Computed values

Crystal & System & Functional & Remark & Initial-state In 1s binding-energy shift (relative to its element's mean in the defect-free film) [eV] & Initial-state In 1s binding-energy shift (relative to the same atom without the defect) [eV] \\
\hline
amorphous InGaZnO4 of low density (5.24 g/cm³) & In atom (bonded to 5 O; 3.12 Å from the defect) at an O vacancy (charge +2; the missing O was bonded to 1 In, 1 Ga and 1 Zn; nearest metals In at 2.5 Å, Zn at 2.7 Å, Ga at 2.8 Å, Zn at 3.0 Å and In at 3.1 Å) & r2SCAN meta-GGA & not checked against measurements; a learned potential made the glass; without the cell's charged background, about 0.2 eV higher per unit of positive charge; with the core hole its sign may differ & -0.03 & 0.16 \\